Simulation summary

crystal, symmetry, case, theory, result, lab value
triclinic Ag4CaO3, P-1, -, r²SCAN, calculated density 6.68 g/cc; energy relative to competing phases 45 meV per atom; cohesive energy 3.65 eV/atom; DOS at the Fermi level 0.13 per eV per atom, -
tetragonal Ni5Pt7, P4/mmm, -, r²SCAN, calculated density 16.97 g/cc; energy relative to competing phases 10 meV per atom; cohesive energy 5.37 eV/atom; DOS at the Fermi level 0.97 per eV per atom, -
tetragonal CaNi2O4Sr, I4/mmm, -, r²SCAN, calculated density 5.27 g/cc; energy relative to competing phases 115 meV per atom; cohesive energy 5.10 eV/atom; DOS at the Fermi level 0.24 per eV per atom, -
tetragonal As6Co2Fe4Li5, P4mm, -, r²SCAN, calculated density 5.05 g/cc; energy relative to competing phases 47 meV per atom; cohesive energy 3.55 eV/atom; DOS at the Fermi level 0.21 per eV per atom, -
MnRu3, P63/mmc, -, r²SCAN, calculated density 11.03 g/cc; energy relative to competing phases 35 meV per atom; cohesive energy 5.56 eV/atom; DOS at the Fermi level 0.71 per eV per atom, -
orthorhombic NpPd2Sb, Pnma, -, r2SCAN+rVV10, calculated density 11.68 g/cc; energy relative to competing phases 42 meV per atom; DOS at the Fermi level 0.28 per eV per atom, -
orthorhombic BPdZr, Cmcm, -, r²SCAN, calculated density 8.40 g/cc; energy relative to competing phases 101 meV per atom; cohesive energy 6.16 eV/atom; DOS at the Fermi level 0.41 per eV per atom, -
orthorhombic CoScSe, Pnma, -, r2SCAN+rVV10, calculated density 6.97 g/cc; cohesive energy 4.80 eV/atom; DOS at the Fermi level 0.058 per eV per atom, -
orthorhombic BiS3Sb, Pnma, no spin, r2SCAN+rVV10, calculated density 5.72 g/cc; cohesive energy 3.30 eV/atom, -
BaCuGaP2, Pmc21, -, r²SCAN, calculated density 5.41 g/cc; energy relative to competing phases 22 meV per atom; cohesive energy 3.84 eV/atom; DOS at the Fermi level 0.03 per eV per atom, -
Ni2O3, Ia-3, -, r2SCAN+U, calculated density 5.81 g/cc; energy relative to competing phases 81 meV per atom; DOS at the Fermi level 0.28 per eV per atom, Ni2O3 (phase not stated): density = 4.83 g/cm³
orthorhombic Ni2Pd4Sc, Cmmm, -, r²SCAN, calculated density 9.84 g/cc; energy relative to competing phases 44 meV per atom; cohesive energy 4.71 eV/atom; DOS at the Fermi level 0.62 per eV per atom, -
AgGeSiTe4, P1, -, r2SCAN+rVV10, calculated density 5.66 g/cc; energy relative to competing phases 43 meV per atom; cohesive energy 3.18 eV/atom; DOS at the Fermi level 0.05 per eV per atom, -
monoclinic AlBiGaLiMgPb, Pm, -, r²SCAN, calculated density 6.23 g/cc; energy relative to competing phases 40 meV per atom; cohesive energy 2.70 eV/atom; DOS at the Fermi level 0.19 per eV per atom, -
trigonal Na3Os5Pb2, P3m1, -, r²SCAN, calculated density 10.98 g/cc; energy relative to competing phases 87 meV per atom; cohesive energy 4.99 eV/atom; DOS at the Fermi level 0.52 per eV per atom, -
trigonal InMo3N5, P3m1, -, r²SCAN, calculated density 7.90 g/cc; energy relative to competing phases 43 meV per atom; cohesive energy 5.22 eV/atom; DOS at the Fermi level 0.11 per eV per atom, -
trigonal Ag2AlInO4, P3, -, r²SCAN, calculated density 6.79 g/cc; energy relative to competing phases 41 meV per atom; cohesive energy 4.56 eV/atom; DOS at the Fermi level 0.07 per eV per atom, -
orthorhombic FeNiZr2, Pmma, -, r²SCAN, calculated density 7.25 g/cc; energy relative to competing phases 93 meV per atom; cohesive energy 5.38 eV/atom; DOS at the Fermi level 0.76 per eV per atom, -
Ru4B, P63/mmc, -, r²SCAN, calculated density 11.29 g/cc; energy relative to competing phases 123 meV per atom; cohesive energy 6.29 eV/atom; DOS at the Fermi level 0.69 per eV per atom, -
orthorhombic Ag2MgW, Pmma, no spin, r²SCAN, calculated density 10.27 g/cc; cohesive energy 3.92 eV/atom; DOS at the Fermi level 0.328 per eV per atom, -
Mn2Sc2S5, C2/m, -, r2SCAN+rVV10, calculated density 3.43 g/cc; energy relative to competing phases 39 meV per atom; cohesive energy 5.11 eV/atom, -
tetragonal ErMn2Si2, I4/mmm, -, r²SCAN, calculated density 7.14 g/cc; energy relative to competing phases -56 meV per atom; DOS at the Fermi level 0.37 per eV per atom, -
tetragonal Ir2MnSn, P4/mmm, -, r²SCAN, calculated density 14.97 g/cc; energy relative to competing phases 63 meV per atom; cohesive energy 5.48 eV/atom; DOS at the Fermi level 0.33 per eV per atom, -
TiMoPt2, Pmma, -, r²SCAN, calculated density 14.60 g/cc; energy relative to competing phases 73 meV per atom; cohesive energy 6.09 eV/atom; DOS at the Fermi level 0.62 per eV per atom, -